Simulation summary

triclinic Rb2LiInBr2Cl4 (P-1) by r2SCAN0 → theoretical smallest direct gap 5.505 eV
hexagonal KCuTe (P-6m2) by CAM-B3LYP → theoretical smallest direct gap 4.324 eV
monoclinic In3GaP3As (Pm) by HSE06 → theoretical smallest direct gap 1.195 eV
rhombohedral Ge4SSeTe2 (R3m) by HSE06 → theoretical smallest direct gap 1.241 eV
tetragonal BeGaAlTe4 (I-4), under biaxial strain of +0.8% in the (001) plane by WC → theoretical smallest direct gap 1.823 eV
Hg2InAlI4 (P1) by N12-SX → theoretical smallest direct gap 2.311 eV
Cu4Zr2Se3S3 (Cm), -4.5% biaxial strain in the (001) plane by LDA (remark: doubtful: the gap is so narrow that the bands may be crossed or inverted) → theoretical smallest direct gap 0.203 eV
hexagonal KLuPo2 (P6_3/mmc) by r2SCANh → theoretical smallest direct gap 2.415 eV
hexagonal AlIn2GaO6 (P-6m2) by CAM-B3LYP → theoretical smallest direct gap 7.095 eV
orthorhombic AgC2N3 (Pnma), ε_[001] = -1%, uniaxial by GW (G₀W₀@PBE) → theoretical smallest direct gap 5.560 eV
orthorhombic LuOF (Pnma), same cell size and shape as ScOF by B1WC → theoretical smallest direct gap 7.351 eV
tetragonal AgScSe2 (I-42d) by TASK → theoretical smallest direct gap 2.728 eV
trigonal La3AlS6 (P3m1) by HSE06 → theoretical smallest direct gap 1.841 eV, directionally averaged hole effective mass (harmonic mean) 0.509 m_e
Ba2LaTaO6 (R-3), -2% biaxial strain in the (0001) plane by LDA → theoretical smallest direct gap 3.739 eV
tetragonal KGaSnS4 (I-4), (001)-plane biaxial strain: +1.5%, cell clamped out of plane by HSE06 → theoretical smallest direct gap 3.430 eV; vs measured: unstrained KGaSnS4 (cubic, Pa-3): band gap = 2.1 eV
rhombohedral InAl5N4As2 (R3), (0001)-plane biaxial strain: +2.4%, cell clamped out of plane by mBJ → theoretical smallest direct gap 2.228 eV
Cu2CdI4 (I-42m) by HSE06 → theoretical smallest direct gap 2.683 eV
monoclinic SrCaYAgSe4 (P2/m), under biaxial strain of +0.8% in the (001) plane by mTASK → theoretical smallest direct gap 2.769 eV
trigonal ZnS (P3m1), under biaxial strain of +0.8% in the (0001) plane by r²SCAN → theoretical smallest direct gap 2.690 eV; vs measured: unstrained ZnS (β, F-43m): band gap = 3.6 eV (0 K)
trigonal Pb2In2STe4 (P-3m1) by HSE06 → theoretical smallest direct gap 0.907 eV
cubic LaAlF6 (Fm-3m) by BLYP → theoretical smallest direct gap 6.344 eV
orthorhombic CdBe2S2Se (Imm2), ε_[100] = +0.8%, uniaxial by DD-r2SCANH → theoretical smallest direct gap 3.286 eV
bct Si (I4/mmm), at 2 GPa by PBEsol (remark: doubtful: the gap is so narrow that the bands may be crossed or inverted) → theoretical smallest direct gap 0.232 eV; vs measured: Si (diamond, Fd-3m) at ambient pressure: smallest direct gap = 3.4 eV (approximate)
Mg5CdZn2O8 (P4/mmm), at 2.5 GPa by DD-r2SCANH → theoretical smallest direct gap 5.530 eV